DFT-r2SCAN run on Fe₂GeS₄ (Pnma, #62), at a temperature of 300 K finished: median free path (heat carriers) = 23 nm, median speed (heat carriers) = 2.7 km/s, median lifetime (heat carriers) = 7.0 ps
r2SCAN+rVV10 run on RbTbSe₂ (R3̄m, #166) (remark: 4f levels left out) finished: computed band gap = 2.21 eV
DFT-r2SCAN run on Hf₂TlC MAX phase finished: superconducting temperature at other mu star (0.10) = 0.00 K, superconducting temperature at other mu star (0.16) = 0.00 K
DFT-r2SCAN run on Zn₂InPN₄ (Pmn2₁, #31), at a temperature of 300 K finished: lattice thermal conductivity within one 100 nm grain (a) = 9.3 W/(m K), lattice thermal conductivity within one 100 nm grain (b) = 6.5 W/(m K), lattice thermal conductivity within one 100 nm grain (c) = 9.1 W/(m K)
r2SCAN+SOC run on CaSnO₃ (Cmcm, #63), holes finished: Seebeck coefficient at 900 K (doping 1e+18 per cm³) = 894 μV/K, Seebeck coefficient at 900 K (doping 1e+19 per cm³) = 696 μV/K, Seebeck coefficient at 900 K (doping 1e+20 per cm³) = 498 μV/K, Seebeck coefficient at 900 K (doping 1e+21 per cm³) = 299 μV/K
DFT-r2SCAN run on MgS₂ (Pa3̄, #205), at a temperature of 300 K finished: lattice thermal conductivity = 11 W/(m K), isotopically pure lattice thermal conductivity = 12 W/(m K), lattice thermal conductivity in 100 nm grains = 7.8 W/(m K), lattice thermal diffusivity = 6.0 mm²/s, isochoric heat capacity = 1.91 MJ/(m³ K), heat capacity weighted anharmonic linewidth percent of frequency = 1.0
DFT-r2SCAN run on BiGeSbO₆ (P3̄1c, #163), at a temperature of 300 K finished: frequency below which heat is carried (50%) = 65 cm-1, frequency below which heat is carried (90%) = 314 cm-1
DFT-r2SCAN run on CrB-type YSi finished: vibrational free energy (50 K) = 39 meV/atom, vibrational free energy (100 K) = 36 meV/atom, vibrational free energy (200 K) = 22 meV/atom, vibrational free energy (298 K) = -2 meV/atom, vibrational free energy (600 K) = -118 meV/atom, vibrational free energy (1000 K) = -330 meV/atom
r2SCAN+rVV10 and r2SCAN run on Cd4BeTe5 (I-4) finished: strongest Raman line = 64 cm-1, strongest Raman line percent of area = 34, strongest Raman line efficiency = 1300 ×10⁻⁹ per cm per sr, total Raman efficiency = 3800 ×10⁻⁹ per cm per sr, mean electronic permittivity = 7.47
r2SCAN+SOC run on tetragonal WSi₂, n-type conduction (remark: The undoped crystal's own electrons and holes change the coefficient by 10 μV/K or more up to 10²¹ per cm³ at 300 K, up to 10²¹ at 600 K and up to 10²¹ at 900 K, and the second set's often at heavier doping and lower temperature too. Those values hang on the overlap, and on giving electrons and holes the same relaxation time. HSE06 gives these bands no gap) finished: Seebeck coefficient at 600 K (doping 1e+18 per cm³) = -1 μV/K, Seebeck coefficient at 600 K (doping 1e+19 per cm³) = -1 μV/K, Seebeck coefficient at 600 K (doping 1e+20 per cm³) = -1 μV/K, Seebeck coefficient at 600 K (doping 1e+21 per cm³) = -4 μV/K
DFT-r2SCAN run on RhVO₄ (I4₁md, #109) finished: energy above hull = 24 meV/atom, cohesive energy = 5.41 eV/atom, density = 5.96 g/cm³
r2SCAN+rVV10 run on Ag₂CuTaTe₄ (P4̄2m, #111) finished: energy above hull = 0.0 meV/atom, cohesive energy = 3.85 eV/atom, density = 6.79 g/cm³, formation energy with spin-orbit coupling = -0.242 eV/atom